Calculated properties

Task: estimate the HSE06 result for RuWTi2 (110) [P4/mmm] (6.5 Å thin film).
Answer: density of states within about 0.2 eV of the Fermi level 1.037 states/eV per atom

Q: What does optB88-vdW give for La3N2S (11-20) [P-3m1] (5.7 Å thin film)?
A: The density of states within about 0.2 eV of the Fermi level is 0.534 states/eV per atom.

Task: estimate the mBEEF result for GaRhLa (100) [P4/nmm] (4.3 Å thin film).
Answer: density of states within about 0.2 eV of the Fermi level 0.983 states/eV per atom

Q: What does HSE06 give for the (100) surface of CoGe [Pnma] (8.0 Å film) (remark: doubtful: the cells may be in different spin or electronic states, so their differences needn't come from the stated change)?
A: The density of states within about 0.2 eV of the Fermi level is 0.173 states/eV per atom.

Q: What does mBEEF give for a (11-20) film of LaY4Al2 (about 8 Å thick (on the ordered crystal's own axes))?
A: The density of states within about 0.2 eV of the Fermi level is 1.146 states/eV per atom.

Q: What does optB88-vdW give for a (110) surface slab of Al5Cu2Ni2Ru (film thickness ~8 Å, plane indexed on the ordered lattice, Ti replacing the outermost Al atoms)?
A: The density of states within about 0.2 eV of the Fermi level is 0.661 states/eV per atom.

Task: estimate the HSEsol result for Ni7Mo6 (10-11) [R-3m] (12.1 Å thin film).
Answer: density of states within about 0.2 eV of the Fermi level 0.754 states/eV per atom

Q: What does r2SCAN give for Al6FeGe2 (10-10) [P-62m] (17.5 Å thin film)?
A: The density of states within about 0.2 eV of the Fermi level is 0.239 states/eV per atom.

Task: estimate the MVS result for a two-dimensional crystal of CoTeBr [Pmmn] (1-layer).
Answer: density of states within about 0.2 eV of the Fermi level 0.373 states/eV per atom, spin polarisation near the Fermi level -13.25 % and largest spin moment on one atom 0.350 μB

Q: What does HSE06 give for the (100) surface of Ti2C [Pnma] (14.9 Å film)?
A: The density of states within about 0.2 eV of the Fermi level is 0.538 states/eV per atom.

Q: What does r2SCAN give for Au3Ni4 (100) [I4/mmm] (5.5 Å thin film)?
A: The density of states within about 0.2 eV of the Fermi level is 0.791 states/eV per atom, the spin polarisation near the Fermi level is -59.66 % and the largest spin moment on one atom is 0.904 μB.

Q: What does PBEsol give for SnCoIrSc (110) [F-43m] (6.7 Å thin film)?
A: The density of states within about 0.2 eV of the Fermi level is 0.654 states/eV per atom, the spin polarisation near the Fermi level is -4.37 % and the largest spin moment on one atom is 0.719 μB.

Task: estimate the PBEsol result for NiPdLaSb2 [P4/nmm].
Answer: density of states within about 0.2 eV of the Fermi level 0.401 states/eV per atom

Q: What does MS1 give for a two-dimensional crystal of Sn2Te3 [R-3m] (1-layer) (remark: doubtful)?
A: The density of states within about 0.2 eV of the Fermi level is 0.491 states/eV per atom.

Task: estimate the PBEsol result for Cu3Ni4 (100) [I4/mmm] (6.2 Å thin film).
Answer: density of states within about 0.2 eV of the Fermi level 1.279 states/eV per atom, spin polarisation near the Fermi level -68.31 % and largest spin moment on one atom 0.661 μB

Q: What does optPBE-vdW give for the (001) surface of Ta6Mo5Co [Immm] (6.7 Å film)?
A: The density of states within about 0.2 eV of the Fermi level is 1.092 states/eV per atom, the spin polarisation near the Fermi level is -3.46 % and the largest spin moment on one atom is 1.024 μB.